First-principles data

Q: What does r2SCAN+U give for O3 Si1 V1 [R3c, no. 161]?
A: The site magnetic moment (max.) is 2.20 μ_B, the saturation magnetization is 0.00 T and the E(lowest non-FM order) − E(FM) is -12 meV per magnetic atom.